DFT results

Q: What does r²SCAN+rVV10 give for a Br atom (bonded to Si; accepting an H bond from O; one of 3 alike) of intact adsorbed SiBr4 on amorphous HfO$_2$ surface at a coverage of 6.7 OH per nm² (adsorbate coverage of 0.84 per nm²) (remark: one small patch, and a learned potential made the glass; at best metastable, as a reacted form is lower)?
A: The d_Br-Si is 2.42 Å, the r(H···A) as hydrogen-bond acceptor from O–H is 2.41 Å and the Δz above the uppermost heavy atom of the adsorbate-free surface is 0.4 Å.